Calculated properties

DFT-r2SCAN predicts that the Sc$_{2}$Cu$_{2}$Sn (110) surface (space group Cmmm) (7.9 Å thick) has a mean nearest-neighbour distance of 2.559 Å, a vertical distance between the film's topmost and bottommost nuclei of 6.288 Å and a shortest interatomic distance of 2.385 Å. TM gives a neutral B interstitial in SrZnB2O5 (space group C2) (27-atom cell, from the pure elements) (remark: doubtful: it includes the strain energy of another functional's geometry) a ΔE$_{f}$ of 3.2 eV. DFT-PBEsol gives MnNi$_{4}$ (space group C2/m) a density of states within about 0.4 eV of the Fermi energy of 1.655 states/eV per atom, a spin polarization around the Fermi energy of -23.55 % and a maximum spin magnetic moment on a single atom of 0.484 μ_B. In the lab, Ni0.8Mn0.2 (alloy) shows an ordered moment of 0.98 μB (for Mn, 96 K, in 20 kOe field, neutron diffuse scattering). AM05 gives Zr incorporated on the Ga sublattice in chromium gallium carbide MAX phase (space group P6$_{3}$/mmc) (substituted fraction x = 1/8) (remark: doubtful: it includes the strain energy of another functional's geometry) a substitutional energy of -0.1 eV. DFT-PBEsol predicts that Pd$_{4}$Cu$_{3}$Sn$_{2}$ (space group C2/m) has an atomic volume of 15 Å³/atom. DFT-r2SCAN predicts that Ti2FePtN (space group Cmmm) has an atomic volume of 13 Å³/atom. r2SCAN+SOC gives the LaYAuZn (110) surface (space group P4mm) (5.1 Å thick) (remark: doubtful) a density of states within about 0.2 eV of the Fermi energy of 0.994 states/eV per atom. DFT-r2SCAN predicts that a neutral As-on-Sb antisite in In$_{6}$PAs$_{3}$Sb$_{2}$ (space group P$\bar{4}$m2) (calculated in a cell of 24 atoms) has a mean outward displacement of first-shell atoms from the defect site of -0.126 Å and a maximum atomic displacement in the host lattice of 0.133 Å. DFT-HSE06 predicts that the Au$_{3}$Ag$_{4}$In$_{2}$ (100) surface (space group C2/m) (8.8 Å thick) has an electron work function of 4.1 eV. DFT-HSE06 gives Li substituting for Ru in RuB (space group P-6m2) (1 in 18) a density of states within about 0.4 eV of the Fermi energy of 0.198 states/eV per atom. PBEsol+DMFT gives Pt incorporated on the Ni sublattice (11-fold site) in MnNi$_{5}$P (space group P4/mmm) (substituted fraction x = 1/20) a largest paramagnetic-state d-shell local moment at long times of 3.682 μ_B and a maximum instantaneous local moment of a d shell of 3.817 μ_B. DFT-PBEsol gives CaPtP (space group P6$_{3}$/mmc) a wavenumber of the lowest-lying optical phonon at the Brillouin zone centre (negative if imaginary) of 58.35 cm⁻¹. r2SCAN+rVV10 predicts that Mn substituting for Al (site 2 of 2) in D022 VAl3 (space group I4/mmm) (1 in 27) has a substitutional energy of 0.5 eV. DFT-HSE06 gives a neutral Sc-on-Ir antisite in Sc$_{4}$IrAl$_{3}$ (space group Pmmm) (relative to the pure elements, supercell of 32 atoms) (remark: doubtful: it includes the strain energy of another functional's geometry) a ΔE$_{f}$ of 3.3 eV. DFT-r2SCAN gives Hg incorporated on the Zn sublattice (site 4 of 4) in MgCdZn$_{4}$Te$_{6}$ (space group P3m1) (substituted fraction x = 1/12) a theoretical width of the largest electronic gap close to E$_{F}$ of 1.326 eV and a theoretical energy separation between the highest filled and lowest empty states of 1.326 eV. DFT-HSE06 predicts that the neutral Cu vacancy in Y$_{3}$CuAl$_{3}$ (space group P$\bar{1}$) (calculated in a cell of 28 atoms) has a density of states within about 0.4 eV of the Fermi energy of 0.620 states/eV per atom. DFT-r2SCAN gives the (11-20) surface of MgSc4AgZn2 (space group R-3m) (4.8 Å film) an electron work function of 3.8 eV. DFT-PBEsol gives the neutral Sc vacancy (next to 2 Se) in Sc$_{6}$Te$_{2}$Se (space group C2/m) (calculated in a cell of 27 atoms) a density of states within about 0.4 eV of the Fermi energy of 0.887 states/eV per atom. DFT-PBEsol gives the neutral N vacancy (site 1 of 2) in Al$_{5}$N$_{4}$P (space group I$\bar{4}$m2) (calculated in a cell of 50 atoms) a density of states within about 0.4 eV of the Fermi energy of 0.117 states/eV per atom. DFT-PBEsol gives a neutral Te vacancy (site 1 of 2) in Sc5Te2 (space group Cmcm) (28-atom cell, Sc-rich) (remark: doubtful: it relaxed to a cell whose proportions differ from the given one's by over 8%) a ΔE$_{f}$ of 1.4 eV. MACE-MPA-0 (machine-learned potential) predicts that Rh incorporated on the Ge sublattice in Cr3Si-type V$_{3}$Ge (substituted fraction x = 1/8) has a substitutional energy of 0.1 eV. DFT-HSE06 predicts that the SnZnO$_{2}$ (010) surface (space group Pm) (15.3 Å thick) has a theoretical direct gap E$_{g}$,dir of 2.159 eV. r2SCAN+rVV10 gives Co incorporated on the Ni sublattice (14-fold site) in Ni$_{2}$Ge (dinickel germanide) (space group P6$_{3}$/mmc) (substituted fraction x = 1/24) a substitutional energy of 0.5 eV. DFT-r2SCAN gives the ordered Hg$_{0.5}$Mg$_{0.5}$Te (11$\bar{2}$0) surface (space group R3m) (4.6 Å thick) a mean nearest-neighbour distance of 2.738 Å, a vertical distance between the film's topmost and bottommost nuclei of 2.889 Å and a shortest interatomic distance of 2.721 Å. DFT-HSE06 predicts that the ScHf$_{3}$C$_{2}$S$_{2}$ (11$\bar{2}$0) surface (space group P3m1) (5.0 Å thick) has an electron work function of 3.2 eV. r2SCAN+D3(BJ)-ATM predicts that the Sc$_{2}$AsS (11$\bar{2}$0) surface (space group R$\bar{3}$m) (3.7 Å thick) has a density of states within about 0.2 eV of the Fermi energy of 0.646 states/eV per atom. DFT-PBEsol predicts that HfMn$_{2}$ (space group P6$_{3}$/mmc) (remark: doubtful) has a total magnetic moment per atom of 0.2 μ_B/atom. DFT-PBEsol predicts that As substituting for Se in a sheet of BeSe (5.56% As) has a theoretical width of the largest electronic gap close to E$_{F}$ of 2.575 eV and a theoretical energy separation between the highest filled and lowest empty states of 0.000 eV. DFT-r2SCAN predicts that a thin (11$\bar{2}$0)-oriented layer of HfTe (approximately 7 Å thick, with Se on the outermost Te sites) has an electron affinity χ of 3.4 eV. HISS gives the In$_{5}$NP$_{2}$As$_{2}$ (010) surface (space group Cm) (8.2 Å thick) a theoretical direct gap E$_{g}$,dir of 1.810 eV. DFT-HSE06 gives the Pt$_{7}$Ag$_{6}$ (10$\bar{1}$1) surface (space group R$\bar{3}$m) (9.0 Å thick) a density of states within about 0.2 eV of the Fermi energy of 0.343 states/eV per atom. DFT-HSE06 predicts that the (0001) surface of Ir2CuAl4 (space group R-3m) (13.3 Å film) has an electron work function of 3.9 eV.